crystal  space group  system  functional  remark  result
the gas-phase dissociative ionization e⁻ + ReO3(OH) → ReO2(OH)⁺ + O + 2 e⁻  -  -  B2GP-PLYP-D3(BJ)//ωB97X-D3(BJ)  not checked against measurements  thermodynamic threshold energy at 0 K 15.46 eV
InGaZnO4  P2/m, no. 10  (Zn_Ga–Li_Zn) defect complex, cation-ordered structure, lowest-energy configuration for each charge state  DD-r2SCAN  the supercell may bias an open shell's anisotropy; not checked against measurements  slope of defect formation energy vs. (001) biaxial tensile strain, charge state +1, Fermi level at VBM 30 meV/%; dE_f/dε (uniaxial stress ∥ [100], tensile ε > 0, q = +1, EF = E_VBM) 9 meV/%
gas-phase reaction Pb(OiPr)4 → Pb(OH)(OiPr)3 + propene  -  -  transition-state theory on ωB97M(2)//ωB97M-V  not checked against measurements  log10 k∞ (s⁻¹) at 200 °C -12.7; log10 k∞ (s⁻¹) at 300 °C -8.0; log10 k∞ (s⁻¹) at 400 °C -4.6
amorphous ternary oxide containing indium and zinc in a mole ratio of 1 to 5  -  Zn atom (with a share of the trapped electrons; neighbours O at 1.95 and 2.03 Å; H at 1.78 Å; nearest metal Zn at 2.42 Å; 1.78 Å from the defect) at an O vacancy holding one H (charge -1; as H on metal; the missing O was bonded to 4 Zn; nearest metals Zn at 1.8 Å, Zn at 1.9 Å, Zn at 2.2 Å, Zn at 2.8 Å and Zn at 3.4 Å)  r2SCAN meta-GGA  a learned potential made the glass; it may ionize in a larger cell; metals trap two of the electrons, and in HSE06 such forms are almost never as stable as charge +1  change in s-orbital occupation in the atomic sphere relative to the same atom in the defect-free structure 0.08
bare TiN(100)  -  C atom (in C9H24HfN3; bonded to 2 H, N and C; one of 3 alike) of the adsorbed product of the step Hf(NEtMe)4 → Hf(NEtMe)3* + NEtMe*, coverage 0.86 per nm²  PBEsol ΔSCF on r2SCAN+rVV10 geometries  its lab check passed, but had no case like this; the product may have lower forms; the hole is probably overscreened in this small cell  Fermi-referenced C 1s XPS binding energy calibrated to a single measured peak 286.56 eV
α-Al2O3  R-3c  interstitial C, net spin 0 μB at charge +4 and 1 μB at charge +3, in a metastable form at charge +4  HSE06 hybrid DFT  the same atoms are lower as another defect; an unsure charge correction  (3+/4+) level relative to the valence band maximum 1.92 eV; (3+/4+) level's depth below the conduction band minimum 6.19 eV
the first transition state in the aqueous cleavage of the Si-C bond of Si(OSiH3)(OH)2-CH3 (a cluster model of a low-k organosilicate) by F⁻  -  3 further explicit waters, etchant at 1 mol/L, associative path; at this point: Si-F forms  ωB97M-V/SMD//B3LYP-D4  -  Wiberg bond index (WBI) for the Si-C bond to the departing group 0.80; IAO-derived charge of the silicon center 1.81 e; IAO partial charge of the leaving carbon atom -0.92 e; WBI of the forming Si–F bond 0.19
reaction Ir(EtCp)(cod)* → Ir(cyclo[C(CHCH3)CHCHCHCH])(cod)* + H* on Ir(111) precovered with 1.2 (EtCp) per nm²  -  1.61 nm² cell, cod: 1,5-cyclooctadiene  r2SCAN+rVV10//rev-vdW-DF2  the same calculation in rev-vdW-DF2 missed its lab check on clean surfaces' barriers; the barrier may be too high, as the path starts above the reactants' lowest state  reaction barrier measured from the adsorbed reactant 0.85 eV
polar orthorhombic (Pca21) ZrO2 with Ce on 12.5% of the cation sites  -  biaxially strained (-2%) (111) film, one Zr28Ce4O64 special quasi-random supercell, monodomain state, direction 1 the long axis and direction 3 the polar axis, with P measured from fluorite  DFT (PBEsol)  not checked against measurements  piezoelectric constant e33 -2.25 C/m2; piezoelectric constant e31 -0.78 C/m2; piezoelectric constant e32 -1.82 C/m2; piezoelectric constant e15 -0.02 C/m2; piezoelectric constant e24 0.93 C/m2
cubic GaP  -  (Zn_Ga–O_P) defect complex, M_tot = 1 μ_B at q = -1, M_tot = 0 μ_B at q = -2  DD-r2SCAN  one charge is never the lowest (negative U); the pair isn't bound at some charges  (2-/-) level relative to the valence band maximum 1.94 eV; (2-/-) level's depth below the conduction band minimum 0.42 eV
decomposition of adsorbed Al(C2H5)3 to adsorbed Al(C2H5)2 and adsorbed C2H5 on Al/Ir-terminated IrAl(110)  -  -  RPBE//rev-vdW-DF2  this method puts whole depositions too far uphill; a bond is so stretched that an adsorbate may be little more than its pieces  reaction energy with each species adsorbed separately -0.49 eV
CuCl(s)  F-43m  etch reaction CuCl(s) + NH3(g) → Cu(NH2)(g) + HCl(g)  HSE06-D3(BJ)//r2SCAN+rVV10  only r2SCAN+rVV10 has a lab check's verdict  overall reaction energy, normalized per atom removed 4.07 eV
4H-SiC  -  V_C defect, lowest-energy configuration for each charge state  HSE06 hybrid DFT  not checked against measurements  P_min (q = 0), lowest principal value of the elastic dipole tensor Pij (P > 0 for expansion) -13.6 eV; intermediate principal elastic dipole component, charge 0 (sign convention: positive = expansive) -9.1 eV; P1 in the 0 charge state (elastic dipole principal values ordered P1 ≥ P2 ≥ P3, positive for dilatation of the crystal) 13.3 eV
Al3Sc  Pm-3m  dissolved In, rich limits set by the pure elements or spontaneous vacancies, ignoring other compounds  r2SCAN meta-GGA  this method missed its lab check  Al-rich equilibrium activation enthalpy of diffusion via V_Al, with its most stable site as the zero of energy 2.47 eV; equilibrium Ea for Al-vacancy-assisted diffusion from the ground-state site, Sc-rich 1.82 eV
β-Si3N4  P63/m  Ti on Si's site next to interstitial H, charge -2, spin 1/2, about Cs symmetry, nucleus: Si with 4 N at 1.67 to 1.82 Å and 1 H at 1.75 Å, 2.84 Å from the atom with the most spin, mean of 2 alike  HSE06 hybrid DFT  the isotropic part lacks core polarization  eigenvalue of A(²⁹Si) closest to zero -9.75 MHz; intermediate-magnitude principal value of the ²⁹Si hyperfine tensor -10.8 MHz; ²⁹Si HF tensor principal value Aii (largest in magnitude) -12.9 MHz
gaseous Mo(MeCp)  -  name: (methylcyclopentadienyl)molybdenum  CCSD(T)//ωB97X-D3(BJ)  -  vertical ionisation energy (VIE) 6.04 eV; adiabatic ionization energy (AIE) 5.58 eV
amorphous In-Ga-Zn oxide (In:Ga:Zn = 4:1:1)  -  O atom (bonded to 3 In; 3.13 Å from the defect) at an O vacancy holding two H (charge 0; as two H on metals; the missing O was bonded to 3 In and 1 Ga; nearest metals In at 2.2 Å, In at 2.2 Å, In at 2.2 Å, Ga at 2.3 Å and In at 3.1 Å)  LAK on r2SCAN geometries  such values missed their lab check; a learned potential made the glass  ¹⁷O quadrupole coupling constant (C_Q) 5.16 MHz
the reaction HCO* → CH* + O* on Al-terminated Al3Ta(110)  -  -  RPBE//rev-vdW-DF2  not checked against measurements  reaction energy with each species adsorbed separately -1.54 eV
hydroxylated ZrO2(-111) in the monoclinic phase, with 4.5 bridging OH/nm²  -  3-hexyne adsorbed, 1.33 nm² of surface per supercell  transition-state theory on optB88-vdW//r2SCAN+rVV10  not checked against measurements  molecular desorption activation energy from the local Arrhenius slope at 250 °C 0.78 eV; log10 k_des (k_des in s⁻¹) for desorption of the intact molecule at 150 °C 7.7; log10 k_des (k_des in s⁻¹) for desorption of the intact molecule at 250 °C 9.5; log10 k_des (k_des in s⁻¹) for desorption of the intact molecule at 350 °C 10.7; log10 k_des (k_des in s⁻¹) for desorption of the intact molecule at 450 °C 11.6
gas-phase dissociation TiCl3(OMe) → TiCl2(OMe) + Cl  -  -  CCSD(T)//ωB97X-D3(BJ)  not checked against measurements; some of this molecule's thresholds have a large triples correction  bond cleavage energy at 0 K 4.10 eV
wurtzite AlN  P63mc, no. 186  (V_Al–O_N) defect complex, charge -1, spin 1/2, about C1 symmetry, nucleus: N with 3 Al at 1.86 to 1.88 Å, with the most spin  r2SCAN on HSE06 geometries  -  e²Qq/h (¹⁴N) 4.88 MHz; integrated spin magnetization in the atom's Voronoi volume 0.741 electrons
Al(CH3CH(CH2)CH3)3 adsorbed on Al-terminated θ-CuAl2(001)  -  -  detailed balance with unit sticking on optB88-vdW//rev-vdW-DF2  the same calculation in rev-vdW-DF2 missed its lab check on binding energies; some starts fell apart, so it may be short-lived  log10 of the desorption rate constant in s⁻¹ at 200 °C 3.7; log10 of the desorption rate constant in s⁻¹ at 300 °C 6.3; log10 of the desorption rate constant in s⁻¹ at 400 °C 8.0
t-phase Hf0.5Zr0.5O2 (P42/nmc) with 3.12% Zn (cation-site basis) and 1.56% compensating O vacancies (O-site basis)  -  coherent with the (001) plane of the polar phase at -2% biaxial strain, in its own most stable orientation, one SQS supercell (Zr16Hf15ZnO63)  DFT (PBEsol)  not checked against measurements  smallest pseudocubic lattice constant 4.932 angstrom; intermediate pseudocubic lattice constant 5.131 angstrom; longest cell edge in the pseudocubic setting 5.192 angstrom
pristine Mo(110)  -  reaction Mo(NtBu)2(NMe2)2 → Mo(NtBu)(NMe2)2* + NtBu* (Mo(NtBu)2(NMe2)2 = bis(tert-butylimido)bis(dimethylamido)molybdenum) at a full inhibitor layer of butylphosphonic acid (bound by BuPO3H2 → PC4H10O3* + ½ H2; 5.9 per nm²), less one molecule per cell,, 10 Pa gas pressure, 1.54 nm² cell  transition-state theory on r2SCAN+rVV10  not checked against measurements; a structure isn't fully relaxed; a surface atom is drawn up, over an unknown barrier; from a constrained structure, not a true saddle; its electronic state is in doubt; the final products' energy is unknown; the reference layer relaxed to a lower form; with estimated vibrations  log₁₀ of the net reaction rate per surface site (s⁻¹) at 150 °C, side reactions ignored -90.2; log₁₀ of the net reaction rate per surface site (s⁻¹) at 250 °C, side reactions ignored -74.2; log₁₀ of the net reaction rate per surface site (s⁻¹) at 350 °C, side reactions ignored -63.3